First-principles data

Ba on Cd's site in wurtzite CdS (P63mc) (in the growth that favours it most, with chemical potentials relative to the elements of -3.43 eV for Ba and 0 eV for Cd) was studied in r2SCAN+rVV10 with HSE06 band edges (remark: not converged with the cell's size; not checked against measurements), where its ΔE$_{f}$(q = +1) with the Fermi energy at the VBM equals 2.22 eV and its ΔE$_{f}$(q = 0) with the Fermi energy at the VBM equals 1.25 eV.
Within r2SCAN+rVV10 with HSE06 band edges, the point defect Ru$_\text{i}$ in hexagonal MoTe$_{2}$ (in the growth that favours it most, with chemical potentials relative to the elements of -0.67 eV for Ru) (remark: a lower state may be missing; not checked against measurements) is found to have a ΔE$_{f}$(q = +2) with the Fermi energy at the VBM of 2.40 eV, a ΔE$_{f}$(q = +1) with the Fermi energy at the VBM of 2.40 eV, a ΔE$_{f}$(q = 0) with the Fermi energy at the VBM of 2.95 eV, a ΔE$_{f}$(q = -1) with the Fermi energy at the VBM of 3.71 eV, a ΔE$_{f}$(q = -2) with the Fermi energy at the VBM of 4.87 eV and an E$_{form}$ (E$_{F}$ at midgap) of 2.95 eV.
The point defect Bi$_\text{Zn}$ in ordered ZnSe$_{0.25}$S$_{0.75}$ (P$\bar{4}$3m, #215) (an ordered alloy, in the growth that favours it most, with chemical potentials relative to the elements of 0 eV for Bi and -0.99 eV for Zn) was studied in r2SCAN with HSE06 band edges (remark: not converged with the cell's size; not checked against measurements), where its ΔE$_{f}$(q = +2) with the Fermi energy at the VBM equals 0.16 eV, its ΔE$_{f}$(q = +1) with the Fermi energy at the VBM equals 0.14 eV, its ΔE$_{f}$(q = -1) with the Fermi energy at the VBM equals 5.19 eV, its ΔE$_{f}$(q = -2) with the Fermi energy at the VBM equals 8.57 eV, its ΔE$_{f}$(q = -3) with the Fermi energy at the VBM equals 11.87 eV and its E$_{form}$ (E$_{F}$ at midgap) equals 1.66 eV.
Within HSE06, the point defect As$_\text{i}$ in sinoite (Si$_{2}$ON$_{2}$) (with the pure elements as reservoirs) (remark: a lower state may be missing; not checked against measurements) is found to have a ΔE$_{f}$(q = +3) with the Fermi energy at the VBM of 0.20 eV.
Within r2SCAN with HSE06 band edges, Ni on Zn's site in MgZn7Se8 (F-43m) (an ordered alloy, on the 24g site with 4 Se neighbours at a mean 2.46 Å, in the growth that favours it most, with chemical potentials relative to the elements of -0.33 eV for Ni and -1.31 eV for Zn) (remark: a lower state may be missing; the defect may not keep this charge in a larger cell; not checked against measurements) is found to have a ΔE$_{f}$(q = +2) with the Fermi energy at the VBM of 0.74 eV.
Within r2SCAN with HSE06 band edges, the point defect Rh$_\text{Hf}$ in ordered Hf$_{0.5}$Zr$_{0.5}$O$_{2}$ (P$\bar{1}$, #2) (an ordered alloy, in the growth that favours it most, with chemical potentials relative to the elements of -0.32 eV for Rh and -8.85 eV for Hf) (remark: not checked against measurements) is found to have a ΔE$_{f}$(q = -4) with the Fermi energy at the VBM of 17.14 eV and an E$_{form}$ (E$_{F}$ at midgap) of 1.00 eV.
The point defect Ti$_\text{Ge}$ in ordered GeSe$_{0.75}$S$_{0.25}$ (P$\bar{1}$, #2) (an ordered alloy, on the 2i site with 1 S + 2 Se neighbours at a mean 2.53 Å, with chemical potentials relative to the elements of 0 eV for Ti and 0 eV for Ge) was studied in r2SCAN+rVV10 with HSE06 band edges (remark: the defect may not keep this charge in a larger cell; not checked against measurements), where its ΔE$_{f}$(q = -2) with the Fermi energy at the VBM equals 1.42 eV.
The point defect Sr$_\text{Cd}$ in hexagonal CdSe (in the growth that favours it most, with chemical potentials relative to the elements of -4.74 eV for Sr and -1.45 eV for Cd) was studied in r2SCAN+rVV10 with HSE06 band edges (remark: not checked against measurements), where its ΔE$_{f}$(q = +1) with the Fermi energy at the VBM equals 1.81 eV and its ΔE$_{f}$(q = 0) with the Fermi energy at the VBM equals 1.06 eV.